r²SCAN predicts that In4Al2Sb3As3 in P-4m2 (under biaxial strain of +2.4% in the (001) plane) has a median energy of optical transitions of 3.521 eV, a strain energy E_s of 8.061 meV per atom and a ⟨σ_∥⟩ (tension positive) of 1.769 GPa.
PET-MAD-S 1.6 (machine-learned potential) gives TiIr2 in Fd-3m an E_form of -0.46 eV per atom.
LDA gives Li2ZnGeS2Se2 in Fmm2 (remark: doubtful) a harmonic mean of the directional hole effective masses of 0.827 mₑ.
GGA-PBEsol predicts that Ga5Al2P3Sb4 in R3m (+3% biaxial strain in the (0001) plane) has a volume of 26.1 Å3/atom.
r²SCAN predicts that NbMo2SiC4 in P3m1 (P3m1 order with 20% unlike pairs) has a density of states N(E) averaged over approximately E_F ± 0.4 eV of 0.456 states/eV per atom.
r²SCAN gives As4GeS8 in F-43m (under 4.5 GPa pressure) a volume of 20.8 Å3/atom.
r²SCAN predicts that Be2CuScTe4 in I-42m (at the lattice parameters of Be2CuGaTe4) has a harmonic mean of the directional hole effective masses of 0.776 mₑ, a Hill shear modulus of 15.15 GPa, an isotropic Young's modulus in the Voigt–Reuss–Hill (VRH) scheme of 42.42 GPa, an elastic stiffness c11 of 87.12 GPa and an elastic stiffness c12 of 54.70 GPa.
HSE gives MgTiRh4Zn2 in P4/mmm (under +1.2% shear between [100] and [001]) a calculated E_gap of 0.00 eV.
HSE gives Mg2BeCd3S6 in P3m1 an E_form of -1.00 eV per atom.
HSE gives GdAg2In in Pm-3m (remark: doubtful: it includes the strain energy of another functional's geometry) an energy relative to the Fm-3m ordering of 172.1 meV per atom.
GGA-PBEsol gives Ca5Ga4Pb in P4/mmm a volume of 24.6 Å3/atom.
r²SCAN-L predicts that W4NiGaS8 in F-43m (remark: doubtful: the average over energy may be far from the value at the Fermi level itself, and can even change the other way) has a density of states N(E) averaged over approximately E_F ± 0.4 eV of 0.447 states/eV per atom.
HSE06+D3 gives trigonal Se an electron effective mass m* of 0.35 mₑ.
rev-vdW-DF2 gives In5BiSe9 in Cm a volume of 26.4 Å3/atom.
MVS predicts that CrPd5Te in P4/mmm (at 16 GPa) has a net magnetization of 0.00 Bohr magnetons per atom.
SevenNet-0+D3(BJ) (machine-learned potential) gives C5H4Cl2OS2 in C2/c a bulk modulus K of 14 GPa.